* CaF2 [Fm-3m], Na on Ca's site next to interstitial F, in its lowest form at each charge: DD-r2SCAN (remark: not checked against measurements) (+/0) thermodynamic transition level above the valence band edge 2.78 eV, dε(+1/0)/dP, referenced to the VBM -17 meV/GPa, pressure coefficient of the (+1/0) transition level relative to the conduction band, as depth below the CBM 88 meV/GPa
* clean (001)-oriented C54 TiSi<sub>2</sub> surface, C atom (bonded to H, 2 C and Zr; one of 5 alike) of intact adsorbed ZrCp(NMe2)3, adsorbed at an areal density of 0.64/nm²: RPBE ΔSCF on r2SCAN+rVV10 geometries (remark: its lab check passed, but had no case like this; the thin slab distorts; the surface is metastable, as it has a lower form; at best metastable, as a reacted form is lower; a charge-transfer final state, so the main line may lie higher) E<sub>B</sub>(C 1s) (E<sub>F</sub> = 0, calibrated to one experimental line) 285.18 eV
* ZnInGaO4 [R3m], Pb on Zn's site, ordered model, charge +2, no free-carrier scattering, 1e20 defects/cm³, averaged over directions: PBEsol (partly with r2SCAN force constants) + T-matrix and Boltzmann transport (remark: the same calculation in r2SCAN missed its lab check on dopants that give free carriers; the real, disordered material conducts heat much less well) lattice thermal conductivity κ<sub>L</sub> at 300 K in the mass-only approximation for defect scattering 17.1 W/(m K)
* a shorted capacitor of polar (Pca21) ZrO2 (111) between Ru(0001) electrodes, 6 cation planes thick, hcp Ru strained to fit the film, abrupt single-domain model, polarization counted from cubic fluorite, with 1/2 O added and 1/2 H added for each outermost cation at its top interface, polarized toward the top interface: PBEsol with a finer k-mesh on r2SCAN+rVV10 geometries (remark: not checked against measurements; includes any change in the interface's reconstruction) uncorrected OH incorporation energy at the interface, relative to the stoichiometric interface and to O<sub>2</sub> and H<sub>2</sub> at 0 K -3.30 eV per OH added
* O vacancy with added H near the interface of amorphous Al<sub>2</sub>O<sub>3</sub> on β-Ga<sub>2</sub>O<sub>3</sub>(-201), β-Ga<sub>2</sub>O<sub>3</sub>, 6.0 Å from interface 1: r²SCAN (remark: one site in one model; the passivant doesn't stay bonded at the defect; its depth differs with its charge; not checked against measurements) passivation reaction energy (negative if exothermic) exchanging atoms with H2 molecules (Fermi level at mid-gap of β-Ga2O3) -0.26 eV
* α-In<sub>2</sub>Se<sub>3</sub>-type monolayer of AlInS<sub>3</sub> (S-Al-S-In-S from the bottom), reversed state with the fourfold cation uppermost, in-plane lattice held at the polar value, polar state having the fourfold cation beneath: HSE06 on r2SCAN+rVV10 geometries (remark: not checked against measurements) calculated energy band gap 2.63 eV
* a-InGaZnO (In:Ga:Zn = 4:1:1), O atom (neighbours Ga at 1.88 Å (which has 4 O), Zn at 1.93 Å (4 O), Zn at 2.00 Å (4 O), In at 2.39 Å (6 O)), no defects, quench #7, broadening = 1 eV, energy calibrated to expt. ZnO peak: r2SCAN with half a core hole (remark: not checked against measurements; a learned potential made the glass) peak absorption cross section at the oxygen K edge (1st peak out of 3) 1.09 Mb, oxygen K-edge photoabsorption cross section at peak 2 of 3 1.19 Mb, O K-edge NEXAFS cross section at the 3rd of 3 maxima 0.45 Mb
* singly coordinated O bonded to one Al near the a-Al<sub>2</sub>O<sub>3</sub>/monolayer WSe<sub>2</sub> interface, within non-crystalline Al<sub>2</sub>O<sub>3</sub>, 1.0 Å from interface no. 2: HSE06+D3(BJ) (remark: one site in one model; a metastable level; includes a wider rearrangement of the stack; not converged with the cell's size; this method missed its lab check; includes rebonding) offset ΔQ of the potential energy minima in the configuration coordinate diagram, +1/0 5.3 amu^½ Å
* an O vacancy near the interface of orthorhombic Hf0.5Zr0.5O2(100) on amorphous Al2O3, 3.3 Å into the orthorhombic Hf0.5Zr0.5O2 from interface 1, at a site bonded to 1 Hf + 2 Zr: HSE06 (remark: one site in one model; a metastable level; this method missed its lab check) thermodynamic charge-state transition energy (-1/-2) measured from the valence band top of amorphous Al<sub>2</sub>O<sub>3</sub> 4.87 eV, trap depth below the conduction band of amorphous Al<sub>2</sub>O<sub>3</sub>, -1/-2 transition 0.57 eV
* β-Ga<sub>2</sub>O<sub>3</sub>, Cl<sub>O</sub>–S<sub>O</sub> center, charge state +1, at the O site coordinated by 3 Ga at 1.84–1.94 Å: r²SCAN Bader charge on a single Ga atom at 1.8 Å from the defect centre 1.86 e, Bader charge on a single O atom at 2.4 Å from the defect centre -1.30 e, Bader charge on a single O atom at 2.5 Å from the defect centre -1.29 e, Bader charge on a single Ga atom at 2.6 Å from the defect centre, the lower of 2 distinct values there 1.78 e, net Bader charge of one gallium atom located 2.6 Å from the center of the defect, for the higher-valued of 2 kinds of site there 1.91 e, avg. Bader charge (2 O sites, 2.8 Å from defect center) -1.28 e
* Ru(0001)-(2×2) with 0.25 ML of O in hcp sites, C atom (in C8H20N2Si; bonded to 3 H and C; one of 4 alike) of reacted SiH2(NEt2)2 (split into C8H20N2Si (on O and Ru) and 2 × H (on Ru)), adsorbed at an areal density of 0.57/nm²: r2SCAN ΔSCF on r2SCAN+rVV10 geometries (remark: not checked against measurements; other products may be lower) core-level C 1s binding-energy shift (relative to C bonded to 3 H and C in gaseous SiH2(NEt2)2, after adding the adsorbate-free surface's work function) -0.21 eV, initial-state part of the C 1s shift (relative to C bonded to 3 H and C in gaseous SiH2(NEt2)2, after adding the adsorbate-free surface's work function) 1.01 eV, final-state (screening) part of the C 1s shift (relative to C bonded to 3 H and C in gaseous SiH2(NEt2)2, after adding the adsorbate-free surface's work function) -1.22 eV
* zero-bias MIM junction of FE Hf<sub>0.5</sub>Zr<sub>0.5</sub>O<sub>2</sub>(001) (Pca2_1) with V(110) on both sides, 8 cation planes thick, ordered alloy, bcc V strained to fit the film, abrupt single-domain model, polarization counted from cubic fluorite, polarized from bottom to top, with one O moved from the film's outermost layer into the electrode at the top interface, one per 79 Å², neutral cell: r2SCAN+rVV10 (remark: not checked against measurements) number of electrons donated by the defect to the bottom electrode's own atoms (Bader analysis) -0.24, ΔN<sub>e</sub> (Bader, defect to top electrode's own atoms) -0.32, net Bader charge of the moved O -1.39 e, distance of the displaced O past the first metallic plane of the electrode 2.04 Å
* Si<sub>2</sub>Cl<sub>6</sub>(ads) → 2 SiCl<sub>3</sub>(ads) on TaSi<sub>2</sub>(10-12) (Si-terminated) with a preadsorbed Cl coverage of 7.9 nm⁻², 1.53 nm² surface supercell: rev-vdW-DF2 (remark: the barrier may be too high, as the path starts above the reactants' lowest state; the surface itself rearranges; counts from the reactant's rearranged layer; the top may be too high, as its layer is in a higher form than the reactant's; may include a further rebuilding of the surface; DFT didn't follow the whole path) stretched Si–Si distance of the dissociating bond in the transition state 2.49 Å, magnitude of the imaginary vibrational wavenumber at the saddle point, slab kept rigid 1 cm^-1, transition-state net Bader charge of the adsorbate -0.48 e, zero-point vibrational energy correction to the forward reaction barrier -0.03 eV
* surface reaction SiH<sub>2</sub>_ads → SiH_ads + H_ads on CoSi<sub>2</sub>(110), Co/Si termination: harmonic transition-state theory on r2SCAN+rVV10//rev-vdW-DF2 (remark: the same calculation in rev-vdW-DF2 missed its lab check on barriers; the saddle has no imaginary mode on a rigid slab) log10 k<sub>fwd</sub> (s⁻¹) at 200 °C 13.0, log10 k<sub>fwd</sub> (s⁻¹) at 300 °C 13.1, log10 k<sub>fwd</sub> (s⁻¹) at 400 °C 13.1, base-10 logarithm of the per-site reverse rate constant in s⁻¹ at 300 °C and unit coverages 8.3
* a-InGaZnO (In:Ga:Zn = 10:1:1), O atom (bonded to 4 In; 3.08 Å from the defect) at interstitial H (charge +1; as a hydroxyl; nearest metals In at 2.4 Å, In at 2.6 Å, In at 2.7 Å, In at 2.8 Å and In at 3.1 Å): LAK on r2SCAN geometries (remark: such values missed their lab check; a learned potential made the glass; the sign means little, as η is near 1) ¹⁷O C_Q -2.25 MHz
* magnesium and molybdenum co-doped AlN, hexagonal BN-like polymorph with planarity enforced, 6.25% and 2.08% of cation sites respectively, zero stress, one Al<sub>44</sub>Mg<sub>3</sub>MoN<sub>48</sub> special quasirandom structure (SQS): HSE06 on r2SCAN+rVV10 geometries (remark: this method missed its lab check) calculated energy band gap (counting any defect levels) 1.42 eV